Simulation summary

| compound | space group | case | theory | remark | result |
|---|---|---|---|---|---|
| MoWS<sub>4</sub> | - | two-dimensional crystal, ε<sub>biax</sub> = +1.5% in plane | DFT (PBEsol) | - | strain energy per atom 6.542 meV/atom; avg. in-plane σ<sub>2D</sub> (tension > 0) 2.538 N/m |
| orthorhombic Al<sub>8</sub>Ni<sub>7</sub>Co | Pmmm | (001) in-plane biaxial strain of -1% | EAM (force field) | - | strain energy per atom 1.106 meV/atom; mean in-plane normal stress in the tension-positive convention -1.568 GPa |
| wurtzite indium arsenide | - | (0001) in-plane biaxial strain of +3% | LAK | - | strain energy per atom 18.95 meV/atom; mean in-plane normal stress in the tension-positive convention 3.304 GPa |
| tetragonal Al<sub>2</sub>InScN<sub>4</sub> | I-4 | (001) in-plane biaxial strain of +1% | DFT-LDA | - | strain energy per atom 1.334 meV/atom; mean in-plane normal stress in the tension-positive convention 1.718 GPa |
| BaPb2Sn3O9 | P4/mmm | +3% biaxial strain in the (001) plane, other dimensions held | DFT (PBE) | doubtful | strain energy per atom 23.39 meV/atom |
| LaYAl2O6 | I-42m | -3.6% biaxial strain in the (001) plane, other dimensions held | MACE-MPA-0 (machine-learned potential) | - | strain energy per atom 41.40 meV/atom; mean in-plane normal stress in the tension-positive convention -18.80 GPa |
| NiSi2 | Fm-3m | +2.4% uniaxial strain along [001], other dimensions held | GFN1-xTB (tight binding) | - | strain energy per atom 2.286 meV/atom; tension-positive uniaxial stress 1.880 GPa |
| monoclinic Ti<sub>7</sub>HfSi<sub>7</sub>Ge | Pm | (001) in-plane biaxial strain of +3% | PET-OMat-S (machine-learned potential) | - | strain energy per atom 23.97 meV/atom; mean in-plane normal stress in the tension-positive convention 7.844 GPa |
| tetragonal NiPtFe<sub>6</sub> | P4/mmm | (110) in-plane biaxial strain of -0.75% | MACE-MPA-0 (machine-learned potential) | - | strain energy per atom 0.758 meV/atom; mean in-plane normal stress in the tension-positive convention -1.261 GPa |
| trigonal HgPd<sub>5</sub> | P3m1 | (11-20) in-plane biaxial strain of -0.5% | SevenNet-0 (machine-learned potential) | - | strain energy per atom 0.318 meV/atom; mean in-plane normal stress in the tension-positive convention -0.608 GPa |
| orthorhombic Ge<sub>7</sub>Si | Pmm2 | (100) in-plane biaxial strain of -3% | DFT-LDA | - | strain energy per atom 22.57 meV/atom; mean in-plane normal stress in the tension-positive convention -5.605 GPa |
| MgCd7Se3Te5 | Cm | +1% uniaxial strain along [010] | PET-OMAD-S (machine-learned potential) | - | strain energy per atom 0.367 meV/atom; tension-positive uniaxial stress 0.365 GPa |
| cubic KF (potassium fluoride) | Fm-3m | uniaxial [001] strain of -2% | DFT (PBEsol) | - | strain energy per atom 2.026 meV/atom; tension-positive uniaxial stress -1.535 GPa |
| orthorhombic Nb<sub>2</sub>AsP | Imm2 | (001) in-plane biaxial strain of +2% | AM05 | - | strain energy per atom 14.05 meV/atom; mean in-plane normal stress in the tension-positive convention 6.902 GPa |
| tetragonal Cu<sub>2</sub>TaYSi<sub>4</sub> | P4mm | (110) in-plane biaxial strain of +1.6% | MACE-MPA-0 (machine-learned potential) | - | strain energy per atom 6.557 meV/atom; mean in-plane normal stress in the tension-positive convention 4.021 GPa |
| Na2CuP | Cmcm | +1.2% uniaxial strain along [100] | PET-MAD-S 1.6 (machine-learned potential) | - | strain energy per atom 0.702 meV/atom; tension-positive uniaxial stress 0.917 GPa |